DFT results

1. tetragonal silver zinc tin sulfide [#82], conduction-band electrons: HSE06+SOC peak thermoelectric power factor per relaxation time at 300 K 1.7 ×10¹⁰ W/(m K² s), peak thermoelectric power factor per relaxation time at 600 K 4.6 ×10¹⁰ W/(m K² s), peak thermoelectric power factor per relaxation time at 900 K 8.2 ×10¹⁰ W/(m K² s)
2. monoclinic BeAs2 [#14], conduction-band electrons: HSE06+SOC peak thermoelectric power factor per relaxation time at 300 K 19 ×10¹⁰ W/(m K² s), peak thermoelectric power factor per relaxation time at 600 K 38 ×10¹⁰ W/(m K² s), peak thermoelectric power factor per relaxation time at 900 K 54 ×10¹⁰ W/(m K² s)
3. tetragonal MgHg2Cd2Se5 [#119], p-type carriers: r2SCAN+SOC (remark: The undoped crystal's own electrons and holes change the coefficient by 10 μV/K or more up to 10¹⁸ per cm³ at 600 K and up to 10¹⁹ at 900 K, and the second set's often at heavier doping and lower temperature too. Those values, of which some even have their sign reversed, hang on the gap, and on giving electrons and holes the same relaxation time. r2SCAN usually makes a gap too narrow. HSE06 gives these bands a gap of 0.86 eV) peak thermoelectric power factor per relaxation time at 300 K 6.4 ×10¹⁰ W/(m K² s), peak thermoelectric power factor per relaxation time at 600 K 17 ×10¹⁰ W/(m K² s), peak thermoelectric power factor per relaxation time at 900 K 29 ×10¹⁰ W/(m K² s)
4. tetragonal Hf2TiNi4Sb4 [#121], p-type carriers: HSE06+SOC peak thermoelectric power factor per relaxation time at 300 K for a thermopower magnitude of 100 μV/K or more 9.5 ×10¹⁰ W/(m K² s)